Formula  Symmetry  System  Method  Remark  Result
NaCl-type gallium nitride  -  ε_biax = -1% in the (111) plane  r²SCAN  -  E_strain 3.700 meV atom⁻¹; mean in-plane stress (negative in compression) -6.447 GPa
intermetallic PdIn2  I4/mcm  ε_biax = -0.8% in the (100) plane  HSE06  -  DOS within ~0.2 eV of EF 0.322 states/eV per atom
Zn4BeSe2Te3  Cm  under 3 GPa pressure  MACE-MPA-0 (machine-learned potential)  -  average volume per atom 24.5 Å³/atom
intermetallic Sr2Pd3In  R-3m  at the lattice parameters of Ca2Pd3In  r²SCAN  -  DOS within ~0.2 eV of EF 0.391 states/eV per atom
LiRbTeI6  P312  -  r²SCAN+D3(BJ)  -  me* 1.29 mₑ
AuBiO4  I-4  -  GGA-PBEsol  doubtful: two programs disagree under PBEsol  ΔHf -0.33 eV per atom
Hf2Zr2C (hafnium zirconium carbide)  P-3m1  -  GGA-PBEsol  -  in-plane ρ0 × λ (⊥ c) 14.70 10⁻¹⁶ Ω m²; c-axis resistivity scaling figure of merit (ρ0λ) 22.63 10⁻¹⁶ Ω m²; Poisson's ratio νH in the Hill approximation 0.279; isotropic aggregate VP 4.570 km/s; polycrystalline transverse sound velocity 2.529 km/s; Debye characteristic temperature from elastic data 316.8 K
BaVN3 (barium vanadium nitride)  Cmcm  under 8 GPa pressure  BLYP  -  DOS within ~0.2 eV of EF 0.168 states/eV per atom
intermetallic NiAuIn4  P4/mmm  -  GGA-PBEsol  -  compression modulus 85 GPa
LiF2  P-1  -  r²SCAN  -  ε(0) 6.0
MoSi2C3  P3m1  -  r²SCAN  -  cell length a 3.100 angstrom; c 8.059 angstrom; D_calc 4.658 g cm⁻³; mean NN distance 1.910 angstrom
intermetallic Pd2AgAl  P4/mmm  -  GGA-PBEsol  -  average volume per atom 14.7 Å³/atom
SnCsF2Br  Cm  uniaxial strain ε = +1.5% along [010]  HSE06  -  calculated direct band gap 3.815 eV
WPd2  Immm  +3% biaxial strain in the (001) plane  r²SCAN+D3(BJ)  -  DOS within ~0.2 eV of EF 0.553 states/eV per atom; Fermi-surface average of vF 5.385 10⁵ m/s; E_strain 40.34 meV atom⁻¹; mean in-plane stress (negative in compression) 14.01 GPa
RhAl3  Pm-3m  -  PET-OMat-S (machine-learned potential)  -  isotropic aggregate VP 6.264 km/s; polycrystalline transverse sound velocity 3.108 km/s; Debye characteristic temperature from elastic data 425.7 K
L12 Mn3Ge  Pm-3m  -  RPA@PBEsol  doubtful: it includes the strain energy of another functional's geometry  ΔHf -0.07 eV per atom